DFT results

Calculations on monoclinic Ca6O5F (space group C2/m, no. 12) with r2SCAN yield a formation energy per atom of -3.10 eV/atom.
With MACE-MPA-0 (machine-learned potential), we obtain for cubic Ba2As (space group Fm-3m, no. 225) a formation energy per atom of -0.86 eV/atom.
Calculations on triclinic Y4Mg6Si3Ge (space group P1, no. 1) with r2SCAN yield a formation energy per atom of -0.51 eV/atom.
With PBEsol, we obtain for monoclinic Nb2O3 (space group C2/c, no. 15) a formation energy per atom of -2.41 eV/atom.